According to LDA (VWN), calcium scandate (Fd-3m) has a calculated smallest direct gap of 3.882 eV.
According to PBEsol, Ga2AlPSb2 (Imm2) (on the lattice of Ga2AlPAs2) has a calculated smallest direct gap of 0.272 eV.
According to LDA, B2PSb (R3m) (under biaxial strain of +4.5% in the (11-20) plane) (remark: doubtful: the gap is so narrow that the bands may be crossed or inverted) has a calculated smallest direct gap of 0.882 eV.
At the DD-RSH-CAM level, MgCdZn2O4 (Amm2) shows a calculated smallest direct gap of 3.688 eV.
According to M06-2X, MgCd2ZnO4 (R3m) has a calculated smallest direct gap of 4.437 eV.
According to HSE12s, GaAl3N3P (Amm2) (at a pressure of 6 GPa) has a calculated smallest direct gap of 0.293 eV.
At the HSE06 level, KAgRbIrH6 (F-43m) shows a calculated smallest direct gap of 3.903 eV.
According to PBEsol0, BeZnS2 (P3m1) (-3% strain along the [1-100] axis, no transverse cell relaxation) has a calculated smallest direct gap of 4.974 eV.
At the RS-DDH level, LiHfNO (Pmmn) shows a calculated smallest direct gap of 3.374 eV.
At the r2SCAN level, MgCd7SSe7 (P3m1) (under biaxial strain of -1.5% in the (0001) plane) shows a calculated smallest direct gap of 1.198 eV.
According to LC-ωPBE, γ-potassium nitrate has a calculated smallest direct gap of 10.84 eV.
According to PBE0-1/3, Cs3TaO2S2 (Imm2) (fixed Cs3VO2S2 cell) has a calculated smallest direct gap of 5.546 eV.
According to vdW-DF-C09, BaAgAuF6 (C2) (under +6.75% shear between [001] and [010]) (remark: doubtful: the gap is so narrow that the bands may be crossed or inverted) has a calculated smallest direct gap of 0.299 eV.
According to HSE06, Cd2Hg3Te5 (R3m) ((0001) in-plane biaxial strain of -3%, no out-of-plane cell relaxation) has a calculated smallest direct gap of 0.533 eV.
According to HSE06+D3(BJ), Sn4HfS4Se6 (P3m1) (fixed Sn4GeS4Se6 cell) has a calculated smallest direct gap of 1.767 eV.
According to DD-r2SCANH, CdZn5SSe5 (Cm) (under +1.2% shear between [001] and [010]) has a calculated smallest direct gap of 2.812 eV.